DFT results

formula	theory	remark	result
R-3m RbHoO2(10-14) on Pnma LaLuO3(111)	r²SCAN+rVV10	-	work of separation 1.31 J/m²; shortest distance across 2.20 Å; interface dipole -0.641 eV
hafnium(10-11) [P6_3/mmc] on InGaO3(10-10) [P6_3/mmc]	r²SCAN+rVV10	this method failed a lab check: work of separation	work of separation 4.57 J/m²
diiron boride (001) [I4/mcm] on strontium oxide (100) [Fm-3m]	r²SCAN+rVV10	this method failed a lab check: work of separation	work of separation 2.05 J/m²
gold(111) [Fm-3m] on AlInN2(110) [Pmc2_1] [wurtzite (10-10)]	r²SCAN+rVV10	this method failed a lab check: work of separation	work of separation 1.60 J/m²